Q: What does DD-RSH-CAM give for Ni_B in h-BN (space group P6_3/mmc)?
A: The shortest Ni–N separation, defect charge -1 is 1.85 Å, the Ni dopant offset from the lattice site at q = -1 is 1.02 Å, the shortest Ni–N separation, defect charge -2 is 1.91 Å and the Ni dopant offset from the lattice site at q = -2 is 1.09 Å.